{"formula": "a-Ga-Zn-O (cation ratio Ga:Zn = 1:5)", "case": "Zn atom (bonded to 4 O; to 3 O without the defect; 3.25 Å from the defect) at an O vacancy (charge +2; the missing O was bonded to 4 Zn; nearest metals Zn at 1.9 Å, Zn at 2.4 Å, Zn at 2.7 Å, Zn at 2.8 Å and Ga at 3.1 Å)", "xc": "r2SCAN", "remark": "such values missed their lab check; a learned potential made the glass; includes a lasting rearrangement of the glass", "C_Q(⁶⁷Zn) [MHz]": 18.8, "EFG asymmetry parameter η": 0.63}
{"formula": "Si(111):H (1 H per top Si)", "case": "etch step (*Si)GeH2Cl → *SiH + GeHCl(g) (GeHCl leaving), A_cell = 1.15 nm²", "xc": "rev-vdW-DF2//r2SCAN+rVV10", "remark": "r2SCAN+rVV10 missed its lab check on barriers; a lower path may exist; the products lie above the transition state; the saddle covers only part of the step", "activation energy [eV]": 1.33, "overall energy barrier (largest increase from any state to a subsequent one, including desorption) [eV]": 1.44}
{"formula": "alpha-quartz silicon dioxide", "case": "C-F pair (C_O–F_i), ground-state configuration in each charge state", "xc": "HSE06", "remark": "not checked against measurements", "relaxation volume of the defect with charge -1, electron chemical potential at the VBM [Å³]": 19.7, "trace of the relaxation volume tensor for q = -1, EF at the CBM [Å³]": 2.8, "change in formation energy per unit tensile biaxial strain in the (001) plane for charge state -1 with the Fermi level at the valence band maximum [meV/%]": -90, "dE_f/dε for uniaxial stress ∥ [100] (ε > 0 in tension, q = -1, EF = E_VBM, min. over orientations) [meV/%]": -65, "strain coefficient of the formation energy (tension positive) for uniaxial loading along [100] with free lateral relaxation, most positive over orientations, charge -1, Fermi level at EV [meV/%]": -21}
{"formula": "gas-phase ion-pair formation e⁻ + TiEtCl → TiEt⁺ (rearranged) + Cl⁻ + e⁻", "xc": "r2SCAN-D4//ωB97X-D3(BJ)", "remark": "not checked against measurements", "0 K thermochemical threshold energy [eV]": 7.59}
{"formula": "clean TiN(100) surface", "case": "C atom (in CO; bonded to O, and to Ti of the surface) of the adsorbed product of the step Ru(dmbd)(CO)3 → Ru(dmbd)(CO)2* + CO* (dmbd = 2,3-dimethylbutadiene), 0.86 nm⁻² coverage", "xc": "r2SCAN ΔSCF on r2SCAN+rVV10 geometries", "remark": "its lab check passed, but had no case like this; the product may have lower forms", "C 1s XPS peak position on a Fermi-referenced binding-energy scale calibrated with one measured line [eV]": 285.85}
{"formula": "Sn-doped t-HfO2 (P42/nmc, 37.5% Sn on cation sites)", "case": "relaxed lattice parameters and positions (zero stress), one Hf20Sn12O64 SQS, no configurational averaging", "xc": "r2SCAN", "remark": "not checked against measurements; the tetragonal cell is distorted, and is tetragonal only on average", "average high-frequency dielectric constant ε∞": 4.58}
{"formula": "amorphous InGaZnO4 bearing 6.9 OH groups per square nanometer", "case": "C atom (bonded to 3 H and N; one of 6 alike) of intact adsorbed HfCp(NMe2)3, 0.86 nm⁻² coverage", "xc": "r2SCAN on r2SCAN+rVV10 geometries", "remark": "one small patch, and a learned potential made the glass; the surface is metastable, as it has a lower form", "net Bader charge of the carbon atom in the ground state [e]": 0.36, "final-state Bader charge of C, including the core-hole charge [e]": -0.79, "number of electrons gained by the adsorbate on core-hole formation from Bader analysis, which overestimates the charge transfer": 0.14, "range (max − min) of C 1s shifts over like atoms in the initial-state approximation [eV]": 0.33}
{"formula": "the gas-phase reaction CCl4 → CCl3 + Cl", "xc": "a collision-limit estimate on r2SCAN-D4//PBE0-D3(BJ)", "remark": "not checked against measurements", "log10 k∞ (s⁻¹), upper bound, 200 °C": -11.1, "log10 k∞ (s⁻¹), upper bound, 300 °C": -6.1, "log10 k∞ (s⁻¹), upper bound, 400 °C": -2.5}
{"formula": "MeCp overlayer on Rh(211)", "case": "slab cell with a surface area of 1.78 nm²", "xc": "r2SCAN+rVV10//rev-vdW-DF2", "remark": "not checked against measurements; a forced packing, past saturation; the slab's lower magnetic state isn't used", "average formation energy per adsorbate at a coverage of 3.9 nm⁻², relative to gas-phase CH4 and H2 [eV]": 5.72, "average formation energy per adsorbate at a coverage of 4.5 nm⁻², relative to gas-phase CH4 and H2 [eV]": 6.07}
{"formula": "amorphous In-Ga-Zn oxide (In:Ga:Zn = 3:1:1)", "case": "In atom (neighbours O at 2.11, 2.13, 2.14, 2.17 and 2.30 Å; nearest metal In at 3.19 Å; 4.36 Å from the defect) at an O vacancy (charge +1; the missing O was bonded to 2 In and 1 Ga; nearest metals In at 1.7 Å, Ga at 2.0 Å, In at 2.3 Å, In at 3.0 Å and In at 3.4 Å)", "xc": "HSE06 on r2SCAN geometries", "remark": "not checked against measurements; a learned potential made the glass; it may ionize in a larger cell; this method's Ga and In couplings were 30 to 70% too small in two measured radicals; the isotropic part lacks core polarization; this form is never the stable one in HSE06", "isotropic hyperfine interaction with the indium-115 nucleus [MHz]": 103, "smallest-magnitude principal value of the ¹¹⁵In hyperfine tensor [MHz]": 101, "¹¹⁵In HFCC (intermediate-magnitude principal component) [MHz]": 101, "¹¹⁵In HFCC (largest-magnitude principal component) [MHz]": 108}
{"formula": "Cu", "sg": "Fm-3m", "case": "solute W on the (111) surface, unreconstructed, with the B step (close-packed, with a triangular microfacet), on the vicinal (332) surface with terraces 11.7 Å wide, one W per 7.6 Å of step, with W as an adatom on the terrace", "xc": "PBEsol", "W magnetic moment [μB]": 2.3}
{"formula": "hydrogen interstitial defect in a-Ga-Zn-O, Ga/Zn = 1/1", "case": "charge: -1, H–Zn bonds: 1.65 Å and 1.89 Å, nearest O to H: 2.54 Å", "xc": "r2SCAN", "remark": "a learned potential made the glass; this method's wavenumbers just missed their lab check", "highest harmonic vibrational frequency of H [cm⁻¹]": 1452, "Bader charge on H [e]": -0.45}
{"formula": "F-transfer step from adsorbed CoF2 to the Co(0001) surface, CoF2* → CoF* + F*", "xc": "harmonic transition-state theory on optB88-vdW//rev-vdW-DF2", "remark": "the same calculation in rev-vdW-DF2 missed its lab check on barriers", "log10 of the rate constant of the forward reaction in s⁻¹ at 200 °C": 8.8, "log10 of the rate constant of the forward reaction in s⁻¹ at 300 °C": 9.7, "log10 of the rate constant of the forward reaction in s⁻¹ at 400 °C": 10.2, "log₁₀(k_−1/s⁻¹), reverse step, per site with θ = 1 for each reacting adsorbate, T = 300 °C": 9.0}
{"formula": "amorphous HfO2 bearing 6.7 OH groups per square nanometer", "case": "O atom (bonded to C, and to Hf of the surface) of intact adsorbed acetic acid, 0.84 nm⁻² coverage", "xc": "HSE06 ΔSCF on r2SCAN+rVV10 geometries", "remark": "its lab check passed, but had no case like this; one small patch, and a learned potential made the glass", "O 1s BE (vs. E_vac of the adsorbate-free surface, one-point calibration to experiment) [eV]": 537.34, "O 1s core-level shift with respect to the substrate line [eV]": 2.99}
{"formula": "InGaZnO4 (R3m) with Hf on 4% of the Ga sites (4.9×10²⁰ cm⁻³)", "case": "crystal with Ga and Zn in separate layers, periodic array of neutral dopants, at the undoped r2SCAN lattice, no spin-orbit coupling", "xc": "TASK on r2SCAN geometries", "remark": "not checked against measurements", "band velocity at the Fermi surface normalized to the undoped band's (corrected for the dopant array's band folding)": 0.99, "band-unfolding weight on the Fermi surface [%]": 99, "Hf band character at EF [%]": 0.4, "fraction of the band on the replaced host atom prior to doping, at the Fermi surface [%]": 0.8}
{"formula": "the Ir adatom on Ir/Si-terminated MnP-type IrSi(010)", "case": "ideal cut", "xc": "r2SCAN + transition-state theory with r2SCAN vibrations", "remark": "this method missed its lab check on pure metals' adatoms; the perfect crystal would probably distort at 0 K; may include the magnetism of the slab's underside; uses lower magnetic states in which it wasn't relaxed; this ideal face wouldn't be stable in equilibrium; the crystal distorts easily, so it may depend on the cell", "log₁₀(D∥ / cm² s⁻¹) of the defect at 300 °C, parallel to [100]": -13.7}
{"formula": "gaseous ZrO2⁻", "case": "doublet, anion of: zirconium dioxide", "xc": "ωB97X-D3(BJ)", "harmonic normal-mode frequency no. 1 of 3 counted from the lowest [cm⁻¹]": 286, "harmonic normal-mode frequency no. 2 of 3 counted from the lowest [cm⁻¹]": 827, "harmonic normal-mode frequency no. 3 of 3 counted from the lowest [cm⁻¹]": 906}
{"formula": "a-In-Zn-O (cation ratio In:Zn = 1:3)", "case": "O atom (bonded to 1 In and 2 Zn; to 1 In and 3 Zn without the defect; 2.56 Å from the defect) at interstitial H (charge -1; as a hydroxyl; nearest metals Zn at 2.2 Å, Zn at 2.4 Å, Zn at 2.4 Å, In at 2.6 Å and Zn at 2.7 Å)", "xc": "LAK on r2SCAN geometries", "remark": "such values missed their lab check; a learned potential made the glass; it may ionize in a larger cell; metals trap two of the electrons, and in HSE06 such forms are almost never as stable as charge +1; includes a lasting rearrangement of the glass", "¹⁷O quadrupolar coupling constant C_Q [MHz]": 3.87}
{"formula": "Hf(OMe)4 adsorbed on hydroxylated monoclinic ZrO2(-111), with 4.5 bridging OH per nm²", "case": "coverage 0.75 per nm², intact", "xc": "r2SCAN+rVV10", "remark": "not checked against measurements; counts from the monomer, though the vapour can be largely dimers; a bond of the surface opens", "binding energy to the surface (negative if bound) [eV]": -4.17}
{"formula": "monoclinic (P21/c) Hf0.75Zr0.25O2 with Sc on 6.25% of the cation sites and compensating vacancies on 1.56% of the O sites", "case": "stress-free, one quasi-random Hf23Zr7Sc2O63 cell", "xc": "PBEsol", "orientationally averaged static dielectric constant, clamped cell": 18.5, "minimum principal value of the static relative permittivity tensor at fixed strain": 15.5, "intermediate principal low-frequency dielectric constant at constant strain, ionic plus electronic": 19.2, "greatest principal value of the static relative permittivity tensor at zero strain change": 20.9}
{"formula": "aqueous W-O scission with HF as the etching species (WO2(OH)-OWO2OH cluster for WO3)", "case": "explicit solvation by 3 further H2O, 1 mol dm⁻³ etchant, mechanism in which the metal first coordinates the new ligand", "xc": "ωB97M-V/SMD//B3LYP-D4", "remark": "this method missed its lab check; includes the metal's uptake of water; the metal may hold too few waters; forms with a further bridge, which can be much lower, were left out", "ΔEel(separated reactants → reactant complex) [kJ mol⁻¹]": -87.9, "relative electronic energy of TS1 (W–F bond forming, separated reactants = 0) [kJ mol⁻¹]": -81.3, "electronic energy of the pre-cleavage intermediate bearing a new non-water ligand on the metal, referenced to the free reactants [kJ mol⁻¹]": -128.1, "electronic energy of TS2 (W-O bond cleavage) relative to the separated reactants [kJ mol⁻¹]": -74.5, "Eel(product complex) − Eel(separated reactants) [kJ mol⁻¹]": -78.7}
{"formula": "amorphous Si3N4 with 4.3×10¹⁴ cm⁻² NH2 and 4.3×10¹⁴ cm⁻² NH", "case": "reaction Mo(cht)(CO)3 → Mo(cht)(CO)2* + CO (Mo(cht)(CO)3 = tricarbonyl(cycloheptatriene)molybdenum), 1.16 nm² supercell, gas pressure 10 Pa", "xc": "transition-state theory on HSE06-D3(BJ)//r2SCAN+rVV10", "remark": "r2SCAN+rVV10 missed its lab check on sticking probabilities; its edge-sharing tetrahedra may be unusually reactive; one patch of a glass that a learned potential made; the slab has a lower form", "lg(r_net / s⁻¹) per site, competing pathways excluded, T = 150 °C": -8.3, "lg(r_net / s⁻¹) per site, competing pathways excluded, T = 250 °C": -7.1, "lg(r_net / s⁻¹) per site, competing pathways excluded, T = 350 °C": -6.2, "lg(r_net / s⁻¹) per site, competing pathways excluded, T = 450 °C": -5.5}
{"formula": "amorphous Al2O3 with 7.2 OH per nm²", "case": "reaction Mo(MeCp)(CO)2(NO) → Mo(MeCp)(CO)(NO)* + CO (Mo(MeCp)(CO)2(NO) = dicarbonyl(methylcyclopentadienyl)(nitrosyl)molybdenum) at a full inhibitor layer of (dimethylamino)trimethylsilane (bound by SiMe3(NMe2) + H* → SiC3H9* + C2H7N; 2.7 per nm²), less one molecule per cell,, 1.11 nm² cell", "xc": "optB88-vdW//r2SCAN+rVV10", "remark": "not checked against measurements; one patch of a glass that a learned potential made; the slab has a lower form", "E(adsorbed products) − E(separated reactants) [eV]": -0.82, "reaction energy from the separated reactants to the separated products [eV]": -0.36}
{"formula": "gaseous InC4H13N2 in the saturated vapor over solid In2(C2H7N2)2(Me)4 (C2H7N2 has SMILES CN(C)[NH-])", "case": "hypothetical P-1 molecular crystal with the packing of its Ga counterpart, primitive cell with Z = 1", "xc": "rev-vdW-DF2", "remark": "this method missed its lab check on differences between like compounds; melting and decomposition are ignored; this method overstates metal-organics' vapor pressures, on average over tenfold; the real compound may be bridged, and far less volatile; this functional's sublimation energies depend on the pseudopotentials", "mole fraction at the temperature giving a vapor pressure of 1 Torr": 3e-07}